First-principles data

| formula | symmetry | functional | result |
|---|---|---|---|
| SrLaReN4 | P21/m | r²SCAN shifted to the HSE06 gap | zero-frequency electronic refractive index 2.37; electronic dielectric constant 5.63; index of refraction at 589 nm 2.49; Δn (long-wavelength limit) 0.122; birefringence at 589 nm 0.139; Abbe no. 15 |
| LiBa5GaN3F5 | Pnma | r²SCAN shifted to the HSE06 gap | zero-frequency electronic refractive index 2.08; electronic dielectric constant 4.34; index of refraction at 589 nm 2.25; Δn (long-wavelength limit) 0.161; birefringence at 589 nm 0.281; optical absorption edge at 1 μm⁻¹ (direct transitions only) 2.54 eV |
| mullite-type PrMn2O5 | - | r²SCAN+U shifted to the HSE06 gap | zero-frequency electronic refractive index 2.25; electronic dielectric constant 5.07; index of refraction at 589 nm 2.35; Δn (long-wavelength limit) 0.160; birefringence at 589 nm 0.178; Abbe no. 16 |
| Rb2NbI2Cl4 | Fmmm | r²SCAN+rVV10 shifted to the HSE06 gap | zero-frequency electronic refractive index 1.94; electronic dielectric constant 3.78; index of refraction at 589 nm 2.03; Δn (long-wavelength limit) 0.157; birefringence at 589 nm 0.203; optical absorption edge at 1 μm⁻¹ (direct transitions only) 1.86 eV |
| RbKNaCl3 | P21/m | r²SCAN+rVV10 shifted to the HSE06 gap | zero-frequency electronic refractive index 1.55; electronic dielectric constant 2.41; index of refraction at 589 nm 1.57; Δn (long-wavelength limit) 0.004; birefringence at 589 nm 0.005; Abbe no. 50 |
| C8H8CaO8 | P-1 | r²SCAN+rVV10 shifted to the HSE06 gap | zero-frequency electronic refractive index 1.76; electronic dielectric constant 3.11; index of refraction at 589 nm 1.83; Δn (long-wavelength limit) 0.408; birefringence at 589 nm 0.480; Abbe no. 13 |
| YHPo | P-6m2 | r²SCAN shifted to the HSE06 gap + spin-orbit coupling | zero-frequency electronic refractive index 3.26; electronic dielectric constant 10.6; index of refraction at 589 nm 3.94; Δn (long-wavelength limit) 0.246; birefringence at 589 nm 0.382; optical absorption edge at 1 μm⁻¹ (direct transitions only) 1.73 eV |
| CuC2NH2Br | P-1 | r²SCAN+rVV10 shifted to the HSE06 gap | zero-frequency electronic refractive index 2.03; electronic dielectric constant 4.11; index of refraction at 589 nm 2.23; Δn (long-wavelength limit) 0.347; birefringence at 589 nm 0.576; optical absorption edge at 1 μm⁻¹ (direct transitions only) 2.44 eV |
| YAuS2 | C2/c | r²SCAN+rVV10 shifted to the HSE06 gap | zero-frequency electronic refractive index 2.52; electronic dielectric constant 6.34; index of refraction at 589 nm 2.72; Δn (long-wavelength limit) 0.301; birefringence at 589 nm 0.403; optical absorption edge at 1 μm⁻¹ (direct transitions only) 2.66 eV |
| KLi2TlF6 | R3 | r²SCAN shifted to the HSE06 gap | zero-frequency electronic refractive index 1.53; electronic dielectric constant 2.34; index of refraction at 589 nm 1.55; Δn (long-wavelength limit) 0.025; birefringence at 589 nm 0.027; Abbe no. 44 |
| KMnInBr4 | P21/m | r²SCAN+U+rVV10 shifted to the HSE06 gap | zero-frequency electronic refractive index 1.92; electronic dielectric constant 3.69; index of refraction at 589 nm 1.99; Δn (long-wavelength limit) 0.061; birefringence at 589 nm 0.071; Abbe no. 18 |
| C5H12MnN2O9 | P-1 | r²SCAN+U+rVV10 shifted to the HSE06 gap | zero-frequency electronic refractive index 1.62; electronic dielectric constant 2.63; index of refraction at 589 nm 1.65; Δn (long-wavelength limit) 0.253; birefringence at 589 nm 0.279; Abbe no. 33 |